Simulation summary

| crystal | space group | method | max. abs. magnetic moment per Mn atom (within atomic spheres) [μ_B] |
|---|---|---|---|
| Sn$_{2}$MnBaF$_{8}$ | P$\bar{1}$ | HSE06 | 4.21 |